Computed values

DFT-r2SCAN run on HfZr6In5 [P2/m] finished: principal component of the electric field gradient at the hafnium site = 6.35 ×10²¹ V/m², Hf quadrupolar asymmetry parameter ηQ = 0.66, unsigned quadrupole coupling constant (QCC) of Hf = 518 MHz, highest Hf NQR frequency = 106 MHz
DFT-r2SCAN run on BaPtZn2Sn [I4mm] finished: principal component of the electric field gradient at the barium site = 4.72 ×10²¹ V/m², Ba quadrupolar asymmetry parameter ηQ = 0.00, unsigned quadrupole coupling constant (QCC) of Ba = 26.9 MHz, highest Ba NQR frequency = 13.5 MHz, principal component of the electric field gradient at the zinc site = -3.22 ×10²¹ V/m², Zn quadrupolar asymmetry parameter ηQ = 0.03
DFT-r2SCAN run on Co1 Pd6 Pt1 [C2/m] finished: principal component of the electric field gradient at the cobalt site = 1.90 ×10²¹ V/m², Co quadrupolar asymmetry parameter ηQ = 0.47, unsigned quadrupole coupling constant (QCC) of Co = 19.3 MHz, highest Co NQR frequency = 4.05 MHz
DFT-r2SCAN run on Cr5 Mn4 [I4/mmm] finished: principal component of the electric field gradient at the manganese site = 0.33 ×10²¹ V/m², Mn quadrupolar asymmetry parameter ηQ = 0.30, unsigned quadrupole coupling constant (QCC) of Mn = 2.64 MHz, highest Mn NQR frequency = 0.779 MHz